crystal & system & method & remark & result \\
\hline
α-cristobalite SiO2(101) with 4.9 single silanols per nm² & band of the Si-O stretch of OH bonded to Si (one mode per cell) at the reacting site after the step O-H* + InMe3 → O-InMe2* + CH4, 1.6 nm² cell & DFT-PBEsol & the product may have lower forms & d_avg of the bonds involved in the stretching mode 1.638 angstrom \\
hydroxylated (0001) surface of α-Al2O3 at a bridging OH coverage of 15.3 nm⁻² & band of the O-H stretch of weakly hydrogen-bonded OH bonded to two Al (2 modes per cell) at the reacting site before the step O-H* + O-HfCl3* → (O)2HfCl2* + HCl (earlier: HfCl4 binds at O-H and loses Cl as HCl), 1.4 nm² cell & rev-vdW-DF2 & - & d_avg of the bonds involved in the stretching mode 0.976 angstrom \\
uncovered (111) face of iridium & band of the antisymmetric Ir-O stretch of O bonded to three Ir (2 modes per cell) at the reacting site after the step RuO4 → RuO3* + O*, 1.0 nm² cell & rev-vdW-DF2 & the product may have lower forms & d_avg of the bonds involved in the stretching mode 2.059 angstrom \\
β-Si3N4(0001) with no adsorbed species & band of the C-H stretch of CH3 bonded to two Si (the 2nd highest in wavenumber of 3 such; one mode per cell) at the reacting site after the step SiMe3(NMe2) → SiMe3* + NMe2*, 1.5 nm² cell & r2SCAN+rVV10 & the product may have lower forms & d_avg of the bonds involved in the stretching mode 1.102 angstrom; axial component of the bond's Cartesian interatomic force constant 28.4 eV/Å² \\